With rev-vdW-DF2, we obtain for the dissociation of SiClN(C(CH<sub>3</sub>)(NCH(CH<sub>3</sub>)<sub>2</sub>))(CH(CH<sub>3</sub>)<sub>2</sub>)* into iPr-amd* and SiCl* on Si-terminated NiSi<sub>2</sub>(111) (iPr-amd: N,N'-diisopropylacetamidinate) (remark: this method missed its lab check; the barrier may be too low, as DFT didn't follow the whole path) an E<sub>a</sub> from the adsorbed reactant of 0.72 eV.